Calculated properties

We ran DFT-r2SCAN on S substituting for Al at the coincidence interface of Al-terminated θ-CuAl2(001) with Ti(0001) (lowest-energy site, 1 solute per 1.08 nm², 3:15 coincidence of surface cells, 15° rotation, Ti strained 0.1% and -3.6%) (remark: an idealized interface, with no sites tried inside the Ti; the partner has distorted; a lower, rearranged form isn't counted; the host has moments that may be an artifact; the interface was relaxed in a higher electronic state) and found that its closest S-Ti separation at the solute atom is 2.32 Å, its closest S-Al separation at the solute atom is 2.89 Å, its closest S-Cu separation at the solute atom is 3.19 Å and its Voronoi volume of the S solute is 15.8 Å3.